Computed values

crystal  theory  result
S_i in the a-Ti0.50(Si,Ge)0.50 layer of a contact to Si0.5Ge0.5 (site 3, coordination 3 Ti + 1 Ge + 3 Si, sample 10)  PET-MAD (a learned potential, unrelaxed)  energy of segregation from the bulk 2.37 eV
wide sample 8 of the Si/amorphous Ti0.50Si0.50 junction with Si replaced by S at site 15 of the film (coordination shell of 6 Ti and 2 Si)  PET-MAD (a learned potential, unrelaxed)  energy of segregation from the bulk -0.808 eV
In_Si at the a-Ti0.50Si0.50/Si contact (sample 3, plane 2, site 4, neighbours: 2 Ti, 4 Si)  r²SCAN (VASP, relaxed, spin orbit: False)  energy of segregation from the bulk -1.29 eV; electron SBH shift 0.135 eV; dopant-induced volume change 9.90 Å³
wide model 3 of the a-Ti0.50(Si,Ge)0.50/Si0.5Ge0.5 interface with Ga_Ge in plane 5 (site 5, first shell of 3 Ge and 1 Si)  r²SCAN (VASP, relaxed, k points: 3)  energy of segregation from the bulk -0.215 eV; electron SBH shift 0.330 eV; dopant-induced volume change -0.838 Å³
Sb for Ge in the film (site 3, with 5 Ti and 2 Ge as neighbours) at a contact of amorphous Ti0.50(Si,Ge)0.50 on Si0.5Ge0.5, sample 3  PET-MAD (a learned potential, unrelaxed)  energy of segregation from the bulk -0.882 eV
P_Ge substitutional defect with 7 Ti, 1 Ge and 1 Si neighbours in the a-Ti0.50(Si,Ge)0.50 contact layer on Si0.5Ge0.5 (site 6 of sample 4)  r²SCAN (VASP, unrelaxed)  energy of segregation from the bulk -1.17 eV; electron SBH shift -0.00676 eV